Calculated properties

crystal	symmetry	method	remark	calculated least direct gap slope with log volume [eV]	hydrostatic bulk modulus [GPa]
ErF7Pt	P21/c	DFT-r2SCAN	4f levels left out	-2.33	59.3
LaNb3O9	P21/m	DFT-r2SCAN	-	-4.87	134
C14H8Cl4K2O5	C2/c	r2SCAN+rVV10	-	0.19	16.5
BaPtO3	P63mc	DFT-r2SCAN	-	-1.12	68.5